Simulation summary

Calculations on ZnMnGa4S8 [C2] with DFT-r2SCAN yield a distance to the next valence band of its spin of 0.07 eV.
Calculations on CoAuZn6 [P4/mmm] with DFT-r2SCAN yield a states at Fermi level with spin-orbit coupling of 0.24 per eV per atom.
With r2SCAN+rVV10, we obtain for rhombohedral Tl3Ce3ZrSe8 [#166] a volume of 32 Å³/atom.
Calculations on orthorhombic Y6Zn2Bi [#71] with DFT-r2SCAN yield a unscreened plasma energy of free electrons of 1.47 eV, a least unscreened plasma energy over polarisations of 1.21 eV, a lowest plasmon of 12.86 eV, a plasmonic quality −ε1/ε2 at 633 nm of 0.12, a sunlight absorbed by an opaque piece of 45 % and a daylight through a 10 nm film of 34 %.
With r2SCAN+U shifted to the HSE06 gap, we obtain for orthorhombic Na2CoHfF8 [#65] a refractive index at 589 nm (along a) of 1.46, a refractive index at 589 nm (along b) of 1.43 and a refractive index at 589 nm (along c) of 1.46.
Calculations on monoclinic Ce6Pa4O19 [#8] with DFT-r2SCAN yield an electrons per atom (filled shells, Ce 5d) of 1.2, a band centre from the Fermi level (filled shells, Ce 5d) of -5.49 eV, an electrons per atom (filled shells, Ce 4f) of 1.2, a band centre from the Fermi level (filled shells, Ce 4f) of -0.95 eV, an electrons per atom (filled shells, Pa 6d) of 1.5 and a band centre from the Fermi level (filled shells, Pa 6d) of -6.45 eV.
With r2SCAN+U, we obtain for monoclinic TaMoO5 [#15] a sizes of spin moments (with spin-orbit coupling, Mo) of 0.54 μB and a net spin moment (with spin-orbit coupling) of 1.00 μB per formula unit.
With DFT-r2SCAN, we obtain for hexagonal LaIr [#194] an absorption of a small sphere in water (400 to 700 nm) of 11 μm²/μm³ and an absorption of a small sphere in water (700 to 1350 nm) of 6.5 μm²/μm³.